Compound, Space group, System, Theory, Remark, Result
an O vacancy with added H near the interface of amorphous HfO2 on amorphous InGaZn4O7, -, 1.0 Å into the amorphous HfO2 from interface 1, DFT-HSE06, one site in one model; the defect moves or rebonds away from this site; a lower structure may be missing; the passivant doesn't stay bonded at the defect; includes a wider rearrangement of the stack; its depth differs with its charge; not checked against measurements, passivation reaction energy (negative if exothermic) exchanging atoms with H2 molecules (Fermi level at mid-gap of amorphous InGaZn4O7) -1.62 eV
tantalum heminitride (Ta2N), "P-31m, no. 162", interstitial Cu atom, DFT-r2SCAN, not checked against measurements, solution energy (against bulk Cu) 4.38 eV
CH3C(C)CH3(a) → CH3C(C)CH2(a) + H(a) on the Mo(110) facet, -, -, r²SCAN+rVV10//rev-vdW-DF2, not checked against measurements, reaction energy (each species adsorbed separately) -0.78 eV
a-In2O3, -, "In atom (bonded to 5 O; 3.15 Å from the defect) at an O vacancy holding one H (charge +1; as H on metal; the missing O was bonded to 3 In; nearest metals In at 2.1 Å, In at 2.3 Å, In at 3.1 Å, In at 3.7 Å and In at 3.9 Å)", HSE06 on r²SCAN geometries, "such values missed their lab check, which had only other elements; a learned potential made the glass; includes a lasting rearrangement of the glass", quadrupole coupling C_Q of ¹¹⁵In 347 MHz
4H-SiC(0001) with 1 ML of OH (one atop each surface Si), -, "reaction O-H* + Ru(tmm)(CO)3 → O-Ru(CO)3(tmm·H)* (Ru(tmm)(CO)3 = tricarbonyl(trimethylenemethane)ruthenium), simulation cell cross-section 0.98 nm²", rev-vdW-DF2//r²SCAN+rVV10, not checked against measurements; on the hexagonally stacked one of this polytype's two terraces, "reaction energy (from the separated reactants to the adsorbed products, with the surface annealed) 0.81 eV"
amorphous InGaZnO4 with a low mass density of 5.24 g cm⁻³, -, "O atom (bonded to 1 In and 2 Ga; 3.06 Å from the defect) at an O vacancy holding one H (charge +1; as H on metal; the missing O was bonded to 2 Ga and 1 Zn; nearest metals Ga at 1.8 Å, Ga at 2.1 Å, Zn at 2.7 Å, In at 3.6 Å and In at 3.9 Å)", HSE06 on r²SCAN geometries, such values missed their lab check; a learned potential made the glass, quadrupole coupling C_Q of ¹⁷O -4.35 MHz
aluminium (Al), "Fm-3m, no. 225", "(111) cleavage through a layer of interstitial C, carbon sheet concentration 3.63/nm², equivalent to 1 in every 4 primitive planar cells, neutral supercell, split at an interlayer distance of 2.30 Å", DFT-r2SCAN, -, traction (at a rigid opening of 0.25 Å) 11.1 GPa; traction (at a rigid opening of 0.45 Å) 14.4 GPa; traction (at a rigid opening of 0.55 Å) 14.7 GPa; traction (at a rigid opening of 0.65 Å) 14.6 GPa; traction (at a rigid opening of 0.9 Å) 13.0 GPa; traction (at a rigid opening of 1.4 Å) 7.86 GPa
gaseous SiCpH, -, name: (cyclopentadienyl)hydridosilicon, ωB97X-D3(BJ), -, shortest Si-C distance (center to ligand) 2.099 Å; longest Si-C distance (center to ligand) 2.961 Å; Si-H distance (center to ligand) 1.542 Å; Cp-Si-H angle 119 degrees
bare ruthenium(0001), -, "reaction HfCl4 → HfCl3* + Cl* at a full inhibitor layer of acetylacetone (enol) (bound by Hacac → C5H7O2* + ½ H2; 2.5 per nm²), simulation cell cross-section 1.57 nm²", r²SCAN+rVV10, "not checked against measurements; the inhibitors move aside, over an unknown barrier", "transition-state energy (relative to the separated reactants) -0.62 eV; activation barrier (from the adsorbed state) 0.71 eV; shift of the transition-state energy by the inhibitor (inhibited less uninhibited surface, each at its best site) 2.20 eV; reaction energy (from the separated reactants to the adsorbed products) -1.09 eV"
"hydroxylated α-Al2O3(0001), with 15.3 bridging OH per nm²", -, "reaction O-H* + O-Co(C5H5)* → (O)2Co* + CpH (later ligand exchange; following O-H* + CoCp2 → O-Co(C5H5)* + CpH; the grafted Co is bonded to one O and two OH of the surface), 1.37 nm² cell", r²SCAN+rVV10, this method missed its lab check on barriers; a spin crossing wasn't calculated; the reference surface isn't in its lowest form; the surface rearranged as it relaxed, "activation barrier (from the start of the path) 1.39 eV; reverse barrier (from the adsorbed products) 0.55 eV; overall barrier (largest rise from any state to a later one, desorption included) 2.60 eV"
"TiCl4 on hydroxylated m-HfO2(-111) (2.3 terminal OH, 2.3 bridging OH, 2.3 H2O per nm²)", -, associative (non-dissociative) adsorption at 0.76 nm⁻², rev-vdW-DF2//r²SCAN+rVV10, "not checked against measurements; partly dissociated, with a bond stretched by over 18%; a bond of the surface opens", adsorption energy (negative if bound) -1.82 eV
aqueous speciation reaction [Ta(C3H2O4)(OH)3(H2O)] + C3H4O4 = [Ta(C3H2O4)(C3H3O4)(OH)2(H2O)] + H2O, -, "ligand, in any protonation state: malonate", LC-ωPBE-D3(BJ)/SMD//B3LYP-D4 with no outer waters, "not checked against measurements, and ωB97M-V/SMD's mean absolute error on binding constants is 8.1 log units", log10 of the equilibrium constant at 25 °C -3.3
amorphous SiO2 with 4.1 OH per nm², -, "reaction O-[C3H9Si]* + MoO2Cl2 → O-MoOCl2(O[C3H9Si])* at a full inhibitor layer of (dimethylamino)trimethylsilane (bound by SiMe3(NMe2) + H* → SiC3H9* + C2H7N; 2.8 per nm²), 1.45 nm² cell", rev-vdW-DF2//r²SCAN+rVV10, not checked against measurements; one patch of a glass that a learned potential made; the slab has a lower form, reaction energy (from the separated reactants to the adsorbed products) -0.14 eV
hydrogen-terminated silicon (111) with one hydrogen atom on every surface atom, -, "band of the bend of SiH bonded to three Si (18 modes per cell), supercell cross-section 1.2 nm²", rev-vdW-DF2, -, harmonic wavenumber (intensity-weighted mean) 598 cm-1
a-In–Ga–Zn–O with cation ratio In:Ga:Zn = 3:2:1, -, "O atom (bonded to 1 In, 1 Ga and 1 Zn; to 1 In and 2 Ga without the defect; 3.13 Å from the defect) at an O vacancy (charge +2; the missing O was bonded to 3 In and 1 Ga; nearest metals Ga at 2.1 Å, In at 2.3 Å, In at 2.4 Å, In at 2.8 Å and Zn at 2.9 Å)", DFT-r2SCAN, such values missed their lab check; a learned potential made the glass; includes a lasting rearrangement of the glass, quadrupole coupling C_Q of ¹⁷O 4.85 MHz; field-gradient asymmetry η 0.52
free-standing (111) slab of polar orthorhombic (Pca21) ZrO2 with 3 cation layers, -, "P along c, 1 F⁻ adsorbed on the P+ surface and 1 F substituting for O on the P− surface per 46 Å²", r²SCAN on r²SCAN+rVV10 geometries, not checked against measurements, "surface energy (mean of both faces, relative to the crystal and free HF and H2O at 0 K) 0.78 J/m2; energy relative to the bulk monoclinic (P21/c) phase and free HF and H2O at 0 K 423.4 meV per cation; energy of the crystal that it was cut from relative to the bulk monoclinic (P21/c) phase 50.0 meV per cation; energy change from the bare film (per pair of charges put on the faces, taking up HF and giving off H2O, negative if favorable) -2.901 eV; vacuum level at the polarization's positive face minus that at its negative face 0.32 eV"
Cd2Hg, "I4/mmm, no. 139", -, r²SCAN + Boltzmann transport with electron-phonon scattering, this method missed its lab check, "phonon-limited resistivity at 295 K (along a) 13.9 μΩ cm; phonon-limited resistivity at 295 K (along c) 11.7 μΩ cm; phonon-limited resistivity at 295 K (from the conductivity's mean over directions) 13.1 μΩ cm; electron mean free path at 295 K, as ρλ over the phonon-limited resistivity 8.34 nm"
gaseous Ir(acac)3, -, "10 Pa in 100 Pa of N2, acac: acetylacetonate", unimolecular rate theory on ωB97M(2)//PBE0-D3(BJ), the same calculation in ωB97M-V missed its lab check on main-group rates, log10 of an upper bound on the total one-step unimolecular decomposition rate in s⁻¹ (100 °C) -24.2; log10 of an upper bound on the total one-step unimolecular decomposition rate in s⁻¹ (200 °C) -14.4; log10 of an upper bound on the total one-step unimolecular decomposition rate in s⁻¹ (300 °C) -7.9; log10 of an upper bound on the total one-step unimolecular decomposition rate in s⁻¹ (400 °C) -3.4; temperature at which an upper bound on the total one-step unimolecular decomposition rate reaches 0.01 s⁻¹ 440 °C
gas-phase dissociation i-C3F7OCH3 → i-C3F7 + OCH3, -, parent molecule: heptafluoroisopropyl methyl ether, r²SCAN-D4//ωB97X-D3(BJ), not checked against measurements, bond dissociation energy at 0 K 3.56 eV
gas-phase reaction TiCl2(NMe2)2 → TiCl(NMe2)2 + Cl, -, -, a collision-limit estimate on ωB97M-V//PBE0-D3(BJ), not checked against measurements, log10 of an upper bound on the high-pressure rate constant in s⁻¹ (200 °C) -29.9; log10 of an upper bound on the high-pressure rate constant in s⁻¹ (300 °C) -21.7; log10 of an upper bound on the high-pressure rate constant in s⁻¹ (400 °C) -16.0
a-Si3N4 slab terminated by NH2 (4.3 nm⁻²) and NH (4.3 nm⁻²), -, "reaction N-[C3H7Cl2Si]* + Hf(NMe2)4 → N-Hf(NMe2)3* + [C3H7Cl2Si]NMe2 (Hf(NMe2)4 = tetrakis(dimethylamido)hafnium) at a full inhibitor layer of trichloro(propyl)silane (bound by Si(nPr)Cl3 + H* → SiC3H7Cl2* + HCl; 2.6 per nm²), simulation cell cross-section 1.16 nm²", ωB97M-V//r²SCAN+rVV10, "not checked against measurements; from a constrained structure, not a true saddle; its edge-sharing tetrahedra may be unusually reactive; one patch of a glass that a learned potential made; the slab has a lower form", transition-state energy (relative to the separated reactants) 4.61 eV; activation barrier (from the adsorbed state) 5.55 eV
gas-phase reaction ZrCl4(thf) → ZrCl4 + THF, -, thf: tetrahydrofuran, ωB97M(2)//PBE0-D3(BJ), not checked against measurements, bond dissociation enthalpy at 298 K 92.7 kJ/mol
amorphous In-Zn oxide (In:Zn = 1:3), -, "O atom (bonded to 1 In and 3 Zn at 1.96 to 2.13 Å), defect-free, quenched sample 1", LAK on r²SCAN geometries, such values missed their lab check; a learned potential made the glass, quadrupole coupling C_Q of ¹⁷O -3.38 MHz
amorphous carbon-doped silicon oxide (SiCOH) with a methyl/Si molar ratio of two thirds (represented by Si27C18O45H54), -, "reaction Si-CH3 + NH3 → Si-NH2 + CH4 of one molecule with one Si-CH3 bond, scission of a representative 1.84 Å bond, with 3 O and 1 C around the attacked silicon and 3 H and 1 Si around the leaving carbon, whose other bonds lie 109°, 110° and 113° from it", rev-vdW-DF2 on r²SCAN+rVV10 geometries, "barely checked against measurements; the glass is a bond-switching model; probably about 0.2 eV too low, to judge by coupled cluster on molecules", transition-state energy (relative to the free gas and the empty glass) 2.23 eV; activation barrier (from the molecule's lowest state beside the bond) 2.43 eV